DFT results

| Crystal | Space group | Case | Theory | Remark | Result |
|---|---|---|---|---|---|
| molybdenum sulfide MoS$_{2}$ | - | two-dimensional crystal | GGA-PBE | - | lowest optical phonon at the zone centre (negative if imaginary) 275.2 cm⁻¹ |
| HfSSe | P3m1 | (0001) in-plane biaxial strain of -3.6%, no out-of-plane cell relaxation | PBE+D3(BJ) | - | lowest optical phonon at the zone centre (negative if imaginary) 111.5 cm⁻¹ |
| t-Se | - | - | r²SCAN | doubtful: it relaxed to a cell whose proportions differ from the given one's by over 8% | lowest optical phonon at the zone centre (negative if imaginary) 95.64 cm⁻¹ |
| Al2Cu | P-3m1 | +2% biaxial strain in the (0001) plane, other dimensions held | GGA-PBEsol | - | lowest optical phonon at the zone centre (negative if imaginary) 153.6 cm⁻¹ |
| MgCdZn2O4 | Amm2 | - | PBEsol+D3 | - | lowest optical phonon at the zone centre (negative if imaginary) 36.77 cm⁻¹ |
| Ga$_{2}$AlPAs$_{2}$ | I$\bar{4}$m2 | - | GGA-PBEsol | - | lowest optical phonon at the zone centre (negative if imaginary) 77.84 cm⁻¹ |
| Mg$_{2}$YCSb | P4/mmm | - | GGA-PBEsol | - | lowest optical phonon at the zone centre (negative if imaginary) 71.10 cm⁻¹ |
| W5S6Se4 | Cm | - | PET-OMat-S+D3(BJ) (machine-learned potential) | - | lowest optical phonon at the zone centre (negative if imaginary) 57.95 cm⁻¹ |
| SnMgS2 | I4mm | - | PBE+D3(BJ) | - | lowest optical phonon at the zone centre (negative if imaginary) 50.77 cm⁻¹; mean electronic relative permittivity 11.67; long-wavelength refractive index (mean over directions) 3.417 |
| Ba$_{2}$OTe | R$\bar{3}$m | under biaxial strain of +0.75% in the (11$\bar{2}$0) plane | GGA-PBE | - | lowest optical phonon at the zone centre (negative if imaginary) -51.88 cm⁻¹; mean electronic relative permittivity 5.997; long-wavelength refractive index (mean over directions) 2.449 |
| Hf-Au-Al compound HfAuAl | F$\bar{4}$3m | - | r²SCAN | - | lowest optical phonon at the zone centre (negative if imaginary) 163.2 cm⁻¹ |
| Ti$_{4}$C$_{3}$N | Pm$\bar{3}$m | - | r²SCAN | - | lowest optical phonon at the zone centre (negative if imaginary) 293.3 cm⁻¹ |
| AuAgO8Br2 | R3m | - | LDA | - | lowest optical phonon at the zone centre (negative if imaginary) -79.92 cm⁻¹ |
| tantalum tungsten zirconium carbide Ta$_{4}$WZrC$_{6}$ | P3m1 | - | PET-OMAD-S (machine-learned potential) | - | lowest optical phonon at the zone centre (negative if imaginary) 62.76 cm⁻¹ |
| Hf2SnTiO8 | I-42m | - | MACE-MPA-0+D3(BJ) (machine-learned potential) | - | lowest optical phonon at the zone centre (negative if imaginary) 75.04 cm⁻¹ |
| Bi-Cu-Co-Sn compound BiCuCoSn | P3m1 | - | PET-OMat-S (machine-learned potential) | - | lowest optical phonon at the zone centre (negative if imaginary) 106.0 cm⁻¹ |